At the MACE-MPA-0 (machine-learned potential) level, Co2 Cu1 Hf4 in R-3m, no. 166 shows a G_VRH of 42.03 GPa, a Young's modulus (Voigt–Reuss–Hill average) of 113.1 GPa, an elastic stiffness c11 of 171.5 GPa, an elastic stiffness c12 of 107.1 GPa, an elastic stiffness c13 of 91.70 GPa and an elastic stiffness c33 of 175.8 GPa.
According to PBEsol, Ba1 Cl6 V1 in R-3, no. 148 has a calculated bandgap of 0.00 eV.
At the PET-OMAD-S (machine-learned potential) level, Al3 Ga2 N4 P1 in I-4m2, no. 119 shows a bulk modulus of 160 GPa.
At the vdW-DF-C09 level, Bi3 Sb2 Sc1 Te9 in P3m1, no. 156 (remark: doubtful: it includes the strain energy of another functional's geometry) shows a formation energy per atom of -0.35 eV/atom.
At the HSE06 level, Ag2 Cu1 N1 in C2/m, no. 12 (in the CuAg2O lattice) shows a density of states within about 0.2 eV of the Fermi energy of 0.103 states/eV per atom.
At the PET-OMat-S (machine-learned potential) level, Cr2 N4 Ti1 V1 in Pmmm, no. 47 shows a formation energy per atom of -0.92 eV/atom.
According to HSE06, Co2 Fe1 Mn3 Ni6 in Pmm2, no. 25 (in the Mn3FePt2Ni6 lattice) has a magnetic moment per atom of 1.90 Bohr magnetons per atom.
According to r2SCAN, In2Ga3N3Sb2 in R3m has a density of states within about 0.2 eV of the Fermi energy of 0.157 states/eV per atom.
At the PBEsol level, Ni5Al3 in Cmmm shows a density of states within about 0.2 eV of the Fermi energy of 0.475 states/eV per atom.
According to HSE06, Al3 Pt2 in P-3m1, no. 164 (uniaxially strained by +2.4% along [0001], zero transverse strain) has a calculated bandgap of 0.00 eV.
According to HISS, carbonyl sulphide in R3m, no. 160 (at 3 GPa) has a calculated E_g^dir of 6.402 eV.
At the MACE-MPA-0 (machine-learned potential) level, Cd5HgS3Te3 in Cm shows a formation energy per atom of -0.47 eV/atom.